First-principles data

Task: estimate the LDA+SOC result for UGeTe [I4/mmm].
Answer: N(E) within ~0.2 eV of EF 1.891 states/eV per atom, max. atomic spin moment ms 1.128 Bohr magnetons and maximum absolute site-resolved orbital moment m_orb 1.989 Bohr magnetons
Experiment gives it an ordered moment of 1.5 μB (UGeTe type, for U).

Task: estimate the MACE-MPA-0 (machine-learned potential) result for layered CrLiO2 [R-3m] (+0.8% strain applied along the [0001] axis) (remark: not the ground state).
Answer: strain energy 0.337 meV atom⁻¹ and uniaxial normal stress (compression negative) 1.490 GPa

Task: estimate the PBEsol result for Au3V [Pm-3m] (constrained to the VPt3 lattice).
Answer: calculated Eg 0.00 eV

Task: estimate the r2SCAN+rVV10 result for ZnGeP2 [Pmn2_1].
Answer: photon energy at which the absorption coefficient reaches 10 μm⁻¹ 1.967 eV, R at 589 nm 36.68 %, refractive index at a wavelength of 589 nm 3.991, imaginary part of the refractive index at 589 nm 0.549, refractive index at a wavelength of 193 nm 1.641 and imaginary part of the refractive index at 193 nm 2.687
Measurements on ZnGeP2 (I-42d) find a refractive index of 3.14 (at 2300 nm).

Task: estimate the PBEsol+SOC result for Ru2TaMg [P4/mmm].
Answer: N(E) within ~0.2 eV of EF 0.582 states/eV per atom, ⟨vF⟩ 4.427 10⁵ m/s, isotropic shear modulus μ (Hill approximation) 94.08 GPa, Hill Young's modulus EH 240.9 GPa, c11 362.8 GPa and c12 137.0 GPa

Q: What does r2SCAN+D3(BJ) give for Re2Mo2S7Te [Pm]?
A: The E_form is -0.65 eV per atom.

Task: estimate the HSE06 result for Ga2Ni2ScSr [P-3m1].
Answer: N(E) within ~0.2 eV of EF 0.646 states/eV per atom

Q: What does HSE06 give for Ga4B4As6BiSb [Pm]?
A: The calculated Eg^dir is 0.716 eV.

Q: What does PBEsol give for BiCsF4 [C2]?
A: The V/N is 20.2 Å³/atom.

Q: What does PET-OMAD-S (machine-learned potential) give for In4NSb3 [I-42m]?
A: The V/N is 28.4 Å³/atom.

Task: estimate the PET-OMat-S (machine-learned potential) result for CoSr2SbO6 [I4/m] (remark: not the ground state).
Answer: softest optical mode frequency at q = 0 (negative if unstable) -75.61 cm⁻¹

Q: What does PBEsol give for Au3Mg4Ge [R-3m]?
A: The V/N is 17.6 Å³/atom.

Q: What does HSE06 give for VCrPt6 [P4/mmm]?
A: The c13 is 175.1 GPa, the c33 is 330.2 GPa, the c44 is 106.8 GPa, the max. atomic spin moment ms is 3.547 Bohr magnetons, the polycrystalline Poisson's ratio ν (Hill average) is 0.318 and the longitudinal wave velocity of the polycrystalline aggregate is 4.376 km s⁻¹.

Q: What does HSE06+D3 give for Cl [Pbca] (4 GPa)?
A: The calculated Eg^dir is 3.597 eV and the harmonic mean of the directional hole effective masses is 1.953 m0.

Q: What does vdW-DF2 give for TaZr2S5Te [Cm] (biaxial ε∥ = -1%, (001) plane) (remark: doubtful)?
A: The N(E) within ~0.2 eV of EF is 0.441 states/eV per atom.

Task: estimate the PBEsol result for BiLa3Se2 [P-3m1] (1 GPa).
Answer: V/N 29.4 Å³/atom